DFT results

Formula & Symmetry & Theory & Energy of mixing from Ca8N4Se and Sr8N4Se in the F-43m structure [meV/atom] \\
\hline
Sr$_6$Ca$_2$N$_4$Se & R3m, no. 160 & r2SCAN meta-GGA & -0.863 \\